Simulation summary

TaNiAu2 (P4mm, No. 99); r2SCAN; interband ε2 (0.5 eV): 55; interband ε2 (0.75 eV): 56; interband ε2 (1 eV): 48; interband ε2 (1.25 eV): 36; interband ε2 (1.5 eV): 29; interband ε2 (2 eV): 17
Mn2FeGe (P4/mmm); r2SCAN; interband ε2 (0.5 eV): 38; interband ε2 (0.75 eV): 49; interband ε2 (1 eV): 43; interband ε2 (1.25 eV): 39; interband ε2 (1.5 eV): 31; interband ε2 (2 eV): 26
LaInGe (Cmcm, No. 63); r2SCAN; interband ε2 (3 eV): 17; interband ε2 (5 eV): 8.0
Ti2Fe3Ge (P6_3/mmc, No. 194); r2SCAN; interband ε2 (3 eV): 18; interband ε2 (5 eV): 6.3
SrNi2Cu (R3m, No. 160); r2SCAN; interband ε2 (3 eV): 8.3; interband ε2 (5 eV): 3.7
BaAu5In (R-3m, No. 166); r2SCAN; interband ε2 (0.5 eV): 79; interband ε2 (0.75 eV): 77; interband ε2 (1 eV): 57; interband ε2 (1.25 eV): 41; interband ε2 (1.5 eV): 27; interband ε2 (2 eV): 15
Pd3CuZn2 (Cmmm, No. 65); r2SCAN; interband ε2 (3 eV): 9.6; interband ε2 (5 eV): 5.9
Rh2AuIn (Fm-3m, No. 225); r2SCAN; interband ε2 (3 eV): 11; interband ε2 (5 eV): 6.5
Sc2InAlC (P4/mmm, No. 123); r2SCAN; interband ε2 (3 eV): 15; interband ε2 (5 eV): 8.2
Zr5NbC6 (C2/m); r2SCAN; interband ε2 (0.5 eV): 9.2; interband ε2 (0.75 eV): 10; interband ε2 (1 eV): 8.3; interband ε2 (1.25 eV): 10; interband ε2 (1.5 eV): 13; interband ε2 (2 eV): 14
Zr3Ni7P4 (C2/m); r2SCAN; interband ε2 (3 eV): 15; interband ε2 (5 eV): 9.3
Ti4Mn5Al (P4/mmm, No. 123); r2SCAN; interband ε2 (0.5 eV): 86; interband ε2 (0.75 eV): 57; interband ε2 (1 eV): 38; interband ε2 (1.25 eV): 25; interband ε2 (1.5 eV): 18; interband ε2 (2 eV): 15
ScSnTe (P4/nmm, No. 129); r2SCAN+rVV10; interband ε2 (0.5 eV): 30; interband ε2 (0.75 eV): 21; interband ε2 (1 eV): 9.1; interband ε2 (1.25 eV): 5.8; interband ε2 (1.5 eV): 14; interband ε2 (2 eV): 12
LaHfZn2 (P4/mmm); r2SCAN; interband ε2 (0.5 eV): 31; interband ε2 (0.75 eV): 31; interband ε2 (1 eV): 35; interband ε2 (1.25 eV): 34; interband ε2 (1.5 eV): 30; interband ε2 (2 eV): 19
Sc2CoRh (P4/mmm); r2SCAN; interband ε2 (0.5 eV): 70; interband ε2 (0.75 eV): 54; interband ε2 (1 eV): 34; interband ε2 (1.25 eV): 21; interband ε2 (1.5 eV): 20; interband ε2 (2 eV): 15
Zn5GaAl6 (P2/m, No. 10); r2SCAN; interband ε2 (0.5 eV): 76; interband ε2 (0.75 eV): 31; interband ε2 (1 eV): 19; interband ε2 (1.25 eV): 12; interband ε2 (1.5 eV): 12; interband ε2 (2 eV): 36